Simulation summary

At the r2SCAN level, Zn2Pt6B (space group Fm-3m, No. 225) shows an electronic density of states at the Fermi level N(E_F) of 0.50 per eV per atom. According to r2SCAN, HfVCo (space group Amm2) has an electronic density of states at the Fermi level N(E_F) of 0.82 per eV per atom. At the r2SCAN level, Ir2Ni (space group Cmcm, No. 63) shows an electronic density of states at the Fermi level N(E_F) of 1.14 per eV per atom. According to r2SCAN, NiRu4Ir7 (space group P-1) has an electronic density of states at the Fermi level N(E_F) of 0.96 per eV per atom. According to r2SCAN, ScY2LaO (space group P4/mmm, No. 123) has an electronic density of states at the Fermi level N(E_F) of 0.87 per eV per atom. According to r2SCAN, Al4IrBa (space group Pmma, No. 51) has an electronic density of states at the Fermi level N(E_F) of 0.35 per eV per atom. According to r2SCAN, B8 AlP has an electronic density of states at the Fermi level N(E_F) of 0.096 per eV per atom. At the r2SCAN level, ZnRu6Zr5 (space group Immm, No. 71) shows an electronic density of states at the Fermi level N(E_F) of 0.36 per eV per atom. At the r2SCAN+U level, Ca3Fe5Sn3O16 (space group Pm) shows an electronic density of states at the Fermi level N(E_F) of 0.056 per eV per atom. According to r2SCAN, Au4Pt2Pd3 (space group C2/m, No. 12) has an electronic density of states at the Fermi level N(E_F) of 0.71 per eV per atom. According to r2SCAN, Cu4Zn (space group C2/m) has an electronic density of states at the Fermi level N(E_F) of 0.28 per eV per atom. At the r2SCAN level, Pd5Sr4As5 (space group Cmcm, No. 63) shows an electronic density of states at the Fermi level N(E_F) of 0.35 per eV per atom. According to r2SCAN, Au2PdMg8 (space group C2/m, No. 12) has an electronic density of states at the Fermi level N(E_F) of 0.32 per eV per atom. At the r2SCAN+rVV10 level, Ca5As2 (space group P-1) shows an electronic density of states at the Fermi level N(E_F) of 0.11 per eV per atom. At the r2SCAN+rVV10 level, Ag5Br5Cl2 (space group P-1, No. 2) shows an electronic density of states at the Fermi level N(E_F) of 0.40 per eV per atom. According to r2SCAN, HfNb8B12 (space group Immm) has an electronic density of states at the Fermi level N(E_F) of 0.24 per eV per atom. According to r2SCAN+U, OsFeSrO6 (space group P312, No. 149) has an electronic density of states at the Fermi level N(E_F) of 0.25 per eV per atom. According to r2SCAN+rVV10, BiZnK (space group P6_3/mmc, No. 194) has an electronic density of states at the Fermi level N(E_F) of 0.015 per eV per atom. According to r2SCAN, Ca2ZnSi3 (space group Imm2) has an electronic density of states at the Fermi level N(E_F) of 0.34 per eV per atom. At the r2SCAN level, Ir2La3Si3 (space group Cmcm, No. 63) shows an electronic density of states at the Fermi level N(E_F) of 0.66 per eV per atom. According to r2SCAN, Ti2N (space group P-3m1) has an electronic density of states at the Fermi level N(E_F) of 0.75 per eV per atom. According to r2SCAN, Ga3Rh2Ca2 (space group C2/m, No. 12) has an electronic density of states at the Fermi level N(E_F) of 0.36 per eV per atom. According to r2SCAN, Pd6Bi4O19 (space group I23, No. 197) has an electronic density of states at the Fermi level N(E_F) of 0.49 per eV per atom. At the r2SCAN level, Al3Au2Ba (space group C2/m, No. 12) shows an electronic density of states at the Fermi level N(E_F) of 0.35 per eV per atom. At the r2SCAN level, Ti2WAl (space group Fm-3m) shows an electronic density of states at the Fermi level N(E_F) of 0.73 per eV per atom. According to r2SCAN, Ga4Pd3NiLa2 (space group P-4m2, No. 115) has an electronic density of states at the Fermi level N(E_F) of 0.63 per eV per atom. According to r2SCAN, VNbP (space group Pnma, No. 62) has an electronic density of states at the Fermi level N(E_F) of 0.60 per eV per atom. According to r2SCAN, RuErGe (space group Pnma, No. 62) has an electronic density of states at the Fermi level N(E_F) of 0.75 per eV per atom. At the r2SCAN level, AlLaSi (space group I-4m2, No. 119) shows an electronic density of states at the Fermi level N(E_F) of 0.17 per eV per atom. According to r2SCAN, Sn4ZnBa (space group Cmcm, No. 63) has an electronic density of states at the Fermi level N(E_F) of 0.39 per eV per atom. According to r2SCAN, Cu2La5Sb (space group I4/mcm, No. 140) has an electronic density of states at the Fermi level N(E_F) of 0.96 per eV per atom. At the r2SCAN level, ScCu2Ge2 (space group I4/mmm) shows an electronic density of states at the Fermi level N(E_F) of 0.21 per eV per atom.